First-principles data

Within PBEsol, the band of the Hf-N stretch of NH bonded to Hf and Si (mixed with the skeletal bend at Si bonded to N and three Si; one mode per cell) at the reacting site after the step N-H* + HfCl4 → N-HfCl3* + HCl on (2×1)-reconstructed Si(100) surface with each dimer capped by one NH2 and one H and all NH2 on the same side of the row (1.2 nm² surface cell) (remark: the product may have lower forms) is found to have a harmonic wavenumber of 582 cm-1.
Within r2SCAN+rVV10, a gain peak (mostly the antisymmetric C-H stretch of CH3 bonded to C) in the infrared difference spectrum (after less before, reacting groups only, field normal to the surface, 20 cm-1 line width) of the step O-H* + Si(nPr)(OMe)3 → O-Si(nPr)(OMe)2* + MeOH on α-cristobalite SiO2(101) with 4.9 single silanols per nm² (1.6 nm² cell) (remark: such values missed their lab check in r2SCAN+rVV10; the product may have lower forms) is found to have a harmonic wavenumber of 3085 cm-1.
Within HSE06 at r2SCAN's lattice, P on Si's site next to P on Si's site in β-Si3N4 (P63/m) (charge 0, Cs symmetry, local vibrational mode: the highest of 4, mainly a stretch of N-P) is found to have a harmonic wavenumber of 1273 cm-1.